We ran PBE+U on Cs2MnI6O18 [R-3] and found that its cell volume per atom is 17.9 Å³ per atom.
We ran DFT (r2SCAN) on B2 TiFe (remark: doubtful) and found that its electronic density of states near the Fermi level (within about 0.2 eV) is 0.202 states/eV per atom.
We ran DFT (r2SCAN) on ordered Hf0.75Zr0.25O2 [Pmm2] and found that its cell volume per atom is 11.1 Å³ per atom.
When Mn2AuIn intermetallic [P4/mmm] is calculated with MACE-MPA-0 (machine-learned potential), the cell volume per atom is 17.1 Å³ per atom.
When PbGeC2 [P-4m2] (-2% uniaxial strain along [110]) is calculated with DFT (r2SCAN), the cell volume per atom is 14.8 Å³ per atom.
When K2TaSbO6 [P4/mmm] is calculated with DFT (PBEsol), the theoretical minimum vertical band gap is 1.442 eV.
When ordered Ta0.5Nb0.5N [P-6] (-3% uniaxial strain along [0001]) is calculated with DFT (PBE), the average strain perpendicular to the loading direction is 0.627 %.
When NbTa [Pm-3m] is calculated with SCAN, the theoretical E_gap is 0.00 eV.
When WMoS4 [P-6m2] is calculated with r2SCAN+rVV10 (remark: doubtful), the conduction-band effective mass is 0.65 mₑ.
We ran DFT (PBEsol) on MgIn2SnO6 (magnesium indium tin oxide) [P-6m2] (remark: doubtful: it includes the strain energy of another functional's geometry) and found that its enthalpy of formation is -1.69 eV/atom.
In experiments on unstrained ZnSe (F-43m), the density is 5.26 g/cm³ (300 K). When 6H-zinc(II) selenide (+1.5% uniaxial strain along [1-100]) is calculated with DFT (PBEsol), the cell parameter a is 4.018 Å, the unit-cell parameter c is 19.47 Å, the crystal density is 5.338 g/cm³, the mean nearest-neighbour distance is 2.440 Å, the d_min(Se–first shell) is 2.438 Å and the maximum first-shell Se–neighbour separation r_max is 2.451 Å.
When TiW2Ta2 intermetallic [Cm] is calculated with EAM (force field), the cell volume per atom is 17.0 Å³ per atom.